formula & case & functional & remark & result \\
\hline
In–N bond cleavage in [In(OH)$_{3}$–NH$_{2}$]⁻ (a cluster model of InN in alkaline solution) by aqueous HF$_{2}$⁻ & 3 further explicit waters, etchant at 1 mol/L, a path on which the metal first binds the new group & LC-ωPBE-D3(BJ)/SMD//B3LYP-D4 & this method missed its lab check; continuum solvation is poor at so high a charge; another path, with a much lower barrier, may be taken instead; the metal has fewer neighbors than in many solids, so may react far more easily than its film; the metal may hold too few waters; ωB97M-V's barriers on metals are below measured ones & Gibbs energy of activation at 25 °C taken as the largest increase from the reactants or any preceding minimum 35.1 kJ mol⁻¹; log10 of the Eyring rate constant per bond (s⁻¹) at 25 °C and 1 M etchant 6.7 \\
the aqueous oxidation of the Si-Ge bond of SiH(OH)2-GeH3 (a cluster model of SiGe) by ClO⁻ & 3 further explicit waters, etchant at 1 mol/L, multistep oxidation & LC-ωPBE-D3(BJ)/SMD//B3LYP-D4 & this method missed its lab check; only the oxidant's O transfer was searched, and its Cl transfer may be much faster; ωB97M-V's barriers for Ge and SiGe are far above those from measured etch rates & Gibbs energy of activation at 25 °C taken as the largest increase from the reactants or any preceding minimum 55.4 kJ mol⁻¹; log10 of the Eyring rate constant per bond (s⁻¹) at 25 °C and 1 M etchant 3.1 \\
reaction of the OH⁻ anion with HfF$_{3}$–OHf(OH)$_{3}$ (model compound for HfO$_{2}$) that cleaves the Hf–O linkage in water & 3 further explicit waters, etchant at 1 mol/L, hydrolysis & ωB97M-V/C-PCM//B3LYP-D4 & this method missed its lab check; the metal has fewer neighbors than in many solids, so may react far more easily than its film; the metal may hold too few waters; ωB97M-V's barriers on metals are below measured ones; forms with a further bridge, which can be much lower, were left out & Gibbs energy of activation at 25 °C taken as the largest increase from the reactants or any preceding minimum 79.6 kJ mol⁻¹; log10 of the Eyring rate constant per bond (s⁻¹) at 25 °C and 1 M etchant -1.2 \\
the aqueous cleavage of the Si-N bond of SiF3-N(SiH3)2 (a cluster model of silicon nitride) by H2O2 (keeping its O-O bond) & 3 further explicit waters, etchant at 1 mol/L, a second alternative to the lowest path found, associative path & LC-ωPBE-D3(BJ)/SMD//B3LYP-D4 & this method missed its lab check; ωB97M-V's Si-N barriers are far below those from measured etch rates & Gibbs energy of activation at 25 °C taken as the largest increase from the reactants or any preceding minimum 51.9 kJ mol⁻¹ \\
H$_{3}$PO$_{4}$-assisted Si-Ge hydrolysis step in aqueous etching of SiGe (modeled by the SiH(OH)$_{2}$-GeH$_{3}$ cluster) & 3 further explicit waters, etchant at 1 mol/L, associative path & PBE0-D3(BJ)/SMD//B3LYP-D4 & this method missed its lab check; ωB97M-V's barriers for Ge and SiGe are far above those from measured etch rates & Gibbs energy of activation at 25 °C taken as the largest increase from the reactants or any preceding minimum 81.2 kJ mol⁻¹; log10 of the Eyring rate constant per bond (s⁻¹) at 25 °C and 1 M etchant -1.4 \\
the aqueous cleavage of the Si-O bond of Si(C(CH3)3)(CH3)2-OSiH3 (a cluster model of a silylated oxide or low-k film) by HF with H3O⁺ & 3 further explicit waters, etchant at 1 mol/L, its parts already together, direct path with no adduct & PBE0-D3(BJ)/SMD//B3LYP-D4 & this method missed its lab check & Gibbs energy of activation at 25 °C taken as the largest increase from the reactants or any preceding minimum 111.6 kJ mol⁻¹; log₁₀(k$_{TST}$/s⁻¹) per bond (25 °C, [preassociated etchant] = 1 M) -6.8 \\
the aqueous cleavage of the Ge-Ge bond of GeH2(GeH3)-GeH3 (a cluster model of germanium) by water & 2 further explicit waters, in pure water, an alternative to the lowest path found, direct path with no adduct & LC-ωPBE-D3(BJ)/SMD//B3LYP-D4 & this method missed its lab check; rough, as a constrained structure stands in for a saddle; ωB97M-V's barriers for Ge and SiGe are far above those from measured etch rates & Gibbs energy of activation at 25 °C taken as the largest increase from the reactants or any preceding minimum 196.7 kJ mol⁻¹ \\
reaction of the H$_{2}$F$_{3}$⁻ anion with Si(OSiH$_{3}$)(OH)$_{2}$–OH (model compound for SiO$_{2}$) that cleaves the Si–O linkage in water & 3 further explicit waters, etchant at 1 mol/L, associative path & r2SCAN-D4/SMD//B3LYP-D4 & this method missed its lab check & Gibbs energy of activation at 25 °C taken as the largest increase from the reactants or any preceding minimum 49.0 kJ mol⁻¹; log10 of the Eyring rate constant per bond (s⁻¹) at 25 °C and 1 M etchant 4.2 \\
F⁻ attack on the germanium model cluster Ge(GeH$_{3}$)(OH)$_{2}$-GeH$_{3}$ with Ge–Ge bond rupture in aqueous solution & 2 further explicit waters, etchant at 1 mol/L, an alternative to the lowest path found, direct path with no adduct & ωB97M-V/C-PCM//B3LYP-D4 & this method missed its lab check; ωB97M-V's barriers for Ge and SiGe are far above those from measured etch rates & Gibbs energy of activation at 25 °C taken as the largest increase from the reactants or any preceding minimum 89.3 kJ mol⁻¹ \\
Si–N bond-breaking reaction of SiF$_{3}$-N(SiH$_{3}$)$_{2}$ (a cluster representing silicon nitride) with HF and H$_{3}$PO$_{4}$ in water & 3 further explicit waters, etchant at 1 mol/L, its parts already together, associative path & PBE0-D3(BJ)/SMD//B3LYP-D4 & this method missed its lab check; another of the molecules may react from a side branch more easily; ωB97M-V's Si-N barriers are far below those from measured etch rates & Gibbs energy of activation at 25 °C taken as the largest increase from the reactants or any preceding minimum 36.3 kJ mol⁻¹; log₁₀(k$_{TST}$/s⁻¹) per bond (25 °C, [preassociated etchant] = 1 M) 6.4 \\
wet-etch step in which HF$_{2}$⁻, with NH$_{4}$⁺ present, breaks the Si-Si bond of SiF$_{2}$-Si on an edge of a ten-atom silicon cluster terminated by H (cluster model of the (100) Si face), in aqueous solution & 3 further explicit waters, etchant at 1 mol/L, its parts already together, associative path & ωB97M-V/C-PCM//B3LYP-D4 & this method missed its lab check & Gibbs energy of activation at 25 °C taken as the largest increase from the reactants or any preceding minimum 54.1 kJ mol⁻¹; log₁₀(k$_{TST}$/s⁻¹) per bond (25 °C, [preassociated etchant] = 1 M) 3.3 \\
the aqueous cleavage of the B-O bond of B(OH)2-OSi(OH)3 (a cluster model of borosilicate glass) by HF & 2 further explicit waters, etchant at 1 mol/L, associative path & ωB97M-V/SMD//B3LYP-D4 & this method missed its lab check & Gibbs energy of activation at 25 °C taken as the largest increase from the reactants or any preceding minimum 57.7 kJ mol⁻¹; log10 of the Eyring rate constant per bond (s⁻¹) at 25 °C and 1 M etchant 2.7; log k$_{2}$ (Eyring, per bond, k$_{2}$ in M⁻¹ s⁻¹, 25 °C, infinite dilution) 2.7 \\